DFT results

Mg3Ni2RhIn3 in P-62m by r2SCAN => Ni 3d orbital occupancy per atom 9.0, nickel 3d band centre (filled states only, Fermi level at zero) -1.47 eV, Rh 4d orbital occupancy per atom 8.8, rhodium 4d band centre (filled states only, Fermi level at zero) -2.22 eV, In 5s orbital occupancy per atom 1.3, indium 5s band centre (filled states only, Fermi level at zero) -5.95 eV
ScCu6In6 in Immm by r2SCAN => In 5p orbital occupancy per atom 2.4, indium 5p band centre (filled states only, Fermi level at zero) -3.64 eV